DFT (r2SCAN) gives the Si(In)–Al(In) pair in bixbyite In2O3 (#206) (charge +1, C1 symmetry, local vibrational mode: the 2nd highest of 8 found about its light atoms, mainly a stretch of O-Si) (remark: its lab check passed, but had no case like this; the structure may be metastable in r2SCAN; the defect has a further local mode, which wasn't calculated) a harmonic wavenumber of 780 cm⁻¹ and a wavenumber ν̃ in the harmonic approximation (Si-30 replacing Si-28 on the defect's Si site) of 774 cm⁻¹.
LAK on r2SCAN geometries predicts that a Ga atom (bonded to 4 O; 2.57 Å from the defect) at interstitial H (charge -1; as H on metal; nearest metals Zn at 1.8 Å, In at 1.9 Å, Ga at 2.6 Å, Ga at 3.0 Å and In at 3.0 Å) in amorphous multicomponent oxide with In, Ga and Zn cations in a mole ratio of 3:2:1 (remark: such values missed their lab check; a learned potential made the glass; usually not the lowest form at this charge) has a ⁷¹Ga QCC (C_Q) of -19.9 MHz.
LAK on r2SCAN geometries predicts that an O atom (bonded to 1 In and 2 Ga; 1.79 Å from the defect) at an O vacancy holding one H (charge +1; as H on metal; the missing O was bonded to 1 In and 2 Ga; nearest metals Ga at 1.6 Å, In at 2.1 Å, Ga at 2.1 Å, In at 3.5 Å and Ga at 3.7 Å) in indium gallium oxide (amorphous, 1 In per 1 Ga) (remark: such values missed their lab check; a learned potential made the glass) has a ¹⁷O quadrupolar coupling constant C_Q of 5.42 MHz.
r2SCAN+rVV10 predicts that perovskite (CaTiO3)_8 containing 1 substitutional Zn at Ca positions (stress-free, space group Pm, pseudocubic axes a ≤ b ≤ c) (remark: not checked against measurements; the perovskite cell's tilts and polarity may come from its cation order) has an average bond angle at the anions bridging octahedra of 152.0 ° and a maximum angular distortion of the unit cell from 90° of 1.3 °.
DD-PBE0 gives F on O's site in amorphous InGaZnO4 of low density (5.24 g/cm³) (at an O site originally bonded to Zn at 1.99 Å, Zn at 2.00 Å, In at 2.05 Å, In at 2.16 Å) (remark: a learned potential made the glass; not checked against measurements; one site in one model; includes a lasting rearrangement of the glass) an O vacancy filling energy relative to ½F2 (q = 0 empty, q = +1 filled, EF at the CBM, negative if exothermic) of -3.80 eV.
r2SCAN ΔSCF on r2SCAN+rVV10 geometries gives an O atom (in Cl2OV; bonded to V, and to Hf of the surface) of the adsorbed product of the step O-H* + VOCl3 → O-VOCl2* + HCl on hydroxylated monoclinic HfO2(-111), with 2.3 terminal OH and 2.3 bridging OH per nm² (coverage 0.76 per nm²) (remark: its lab check passed, but had no case like this; the product may have lower forms) a binding energy Eb of the oxygen 1s level with respect to the vacuum level of the surface without adsorbates (calibrated to one measured line) of 535.79 eV, an O 1s binding energy shift relative to the substrate peak of 0.58 eV, an initial-state part of BE(O 1s) − BE(substrate O 1s) of 0.92 eV and a final-state relaxation term in BE(O 1s) − BE(substrate O 1s) of -0.34 eV.
DFT (r2SCAN) predicts that an O atom (bonded to 1 In and 2 Ga; to 1 In and 3 Ga without the defect; 2.21 Å from the defect) at an O vacancy (charge +2; the missing O was bonded to 1 In and 2 Ga; nearest metals Ga at 2.1 Å, Ga at 2.2 Å, In at 2.9 Å, In at 3.3 Å and Ga at 3.4 Å) in indium gallium oxide (amorphous, 1 In per 2 Ga) (remark: not checked against measurements; a learned potential made the glass; without the cell's charged background, about 0.2 eV higher per unit of positive charge; with the core hole its sign may differ) has an O 1s binding energy shift in the initial-state approximation, relative to the O mean in the pristine film of 0.73 eV and an O 1s binding energy shift in the initial-state approximation, relative to the same atom without the defect of 0.81 eV.
DFT (PBEsol) gives a single Ni adatom on monolayer WS2 under 1.5% of biaxial tension (remark: the same calculation in r2SCAN+rVV10 missed its lab check on barriers) a minimum activation energy for surface diffusion by hopping of 0.929 eV.
DFT (r2SCAN) gives H added to a threefold-coordinated C atom (bonded to three Si) near the interface of SiO2 with the polar surfaces of 4H-SiC (model 3) (0.9 Å into the 4H-SiC from interface 2, the C face, (000-1), of 4H-SiC against SiO2) (remark: one site in one model; this method missed its lab check) a carbon-hydrogen bond length, charge state 0 of 1.100 Å, a harmonic C-H stretching-mode wavenumber (q = 0) of 2996 cm⁻¹, an anharmonic C–H stretch-mode frequency at charge state 0 of 2876 cm⁻¹, a harmonic ω(C-D) at charge state 0 of 2200 cm⁻¹ and an anharmonic C-D stretch wavenumber at charge state 0 of 2134 cm⁻¹.
DFT (r2SCAN) predicts that the F(i)–Cl(C) pair in 4H-SiC (on the hexagonal site of C, net spin 0 μB at charge 0 and 1 μB at charge -1, in a metastable form at charge 0) (remark: a lower electronic state was found; such values missed their lab check) has an emission FWHM at 0 K for hole capture in charge state -1 of 0.34 eV.
harmonic transition-state theory on optB88-vdW//rev-vdW-DF2 gives the reaction AlCpI2* → AlI2* + (Cp)* on Al/Cu-terminated θ-CuAl2(101) (remark: the same calculation in rev-vdW-DF2 missed its lab check on barriers) a log10 of the forward rate constant in s⁻¹ at 200 °C of 6.4, a log10 of the forward rate constant in s⁻¹ at 300 °C of 7.5, a log10 of the forward rate constant in s⁻¹ at 400 °C of 8.2, a log10 of the backward rate constant in site⁻¹ s⁻¹ at 300 °C and unit coverages of 9.8 and a log₁₀ of the surface reaction probability per collision from the gas phase at 300 °C of 0.0.
finite-field PBEsol gives those unreacted O-H bonds that were held in place (2 per cell) around the step Mg-O-H* + HfCl4 → Mg-O-HfCl3* + HCl (earlier: MgCp2 binds at O-H and loses Cp as CpH, then H2O replaces the grafted group's Cp with OH, releasing CpH) on low-cristobalite SiO2(101) (single-silanol coverage: 4.9 nm⁻²) (1.6 nm² cell) (remark: not checked against measurements; other bonds also changed, which the equation doesn't show; the product may have lower forms; each bond is taken as a local mode) a total IR intensity of their stretching modes after the reaction step (electric field normal to the surface) of 14 km/mol.